Li3O4Sb (space group P2/c) by LDA (remark: doubtful) → hole effective mass (harmonic mean over directions) 1.767 mₑ
AlLaO6Sc2 (space group R3) by PBEsol (remark: doubtful) → hole effective mass (harmonic mean over directions) 2.043 mₑ